Calculated properties

compound  symmetry  theory  density [g cm⁻³]  signed distance to the hull of all other phases (positive above) [meV/atom]  cohesive energy E_c [eV per atom]
ZnAl2GeN4  I-4  r²SCAN  4.75  22  4.92